DFT results

Calculations on reacted HfBr4 (split into Br3Hf (on O and Si) and Br (on Si)) on dried non-crystalline SiO₂ with strained, surface-exposed Si and free OH at an areal density of 1.4 nm⁻² (at a coverage of 0.69/nm²) with r2SCAN on r2SCAN+rVV10 geometries (remark: one small patch, and a learned potential made the glass; the surface is metastable, as it has a lower form; other products may be lower) yield an adsorbate-induced vacuum level shift relative to the adsorbate-free surface of 0.30 eV.

Calculations on intact adsorbed trimethyl(pyrrolidino)silane on am-HfO₂ with a surface OH concentration of 6.7 per nm² (at a coverage of 0.84/nm²) with r2SCAN on r2SCAN+rVV10 geometries (remark: one small patch, and a learned potential made the glass) yield an adsorbate-induced vacuum level shift relative to the adsorbate-free surface of -0.34 eV.

Calculations on intact adsorbed SiH3(NiPr2) on Si(100)-p(2×2) (clean, buckled dimers) (at a coverage of 0.85/nm²) with r2SCAN on r2SCAN+rVV10 geometries (remark: at best metastable, as a reacted form is lower) yield an adsorbate-induced vacuum level shift relative to the adsorbate-free surface of -1.10 eV.

With r2SCAN on r2SCAN+rVV10 geometries, we obtain for the adsorbed product of the step MoCl5 → MoCl4* + Cl* on pristine α-Al₂O₃(0001) (at a coverage of 0.73/nm²) (remark: the product may have lower forms) an adsorbate-induced vacuum level shift relative to the adsorbate-free surface of 0.87 eV.